DFT results

1. La4Rh2In5 (P2/m): r²SCAN density of states at the Fermi level 0.59 per eV per atom